Calculations on In6Rh5(001) (space group #71) (6.8 Å film) with HSEsol yield a near-Fermi-level density of states (DOS, window half-width ≈ 0.2 eV) of 0.362 states/eV per atom.